Compound	Space group	Method	net magnetic moment μ [μ_B/atom]
RaZnOS	Cmcm	DFT-HSE06	0.00